When SnSi6C7 (space group I-4m2) (+1% biaxial strain in the (001) plane) is calculated with GFN1-xTB (tight binding), the theoretical smallest direct gap is 1.976 eV.